First-principles data

Compound  Case  Method  Remark  Overall charge on the molecule by Bader partitioning [e]  Guest molecule bond length [Å]  Maximum atomic displacement of the glass [Å]  Glass deformation energy E_def [eV]
BSG (Si30B8O72, B:Si = 4:15)  one N2 molecule, lowest-energy interstitial site of one cell, centre 3.4 Å from the nearest pristine host atom, shortest contact with the host N···O 3.21 Å, static configuration  r2SCAN+rVV10  the glass is a bond-switching model  -0.01  1.112  0.02  0.00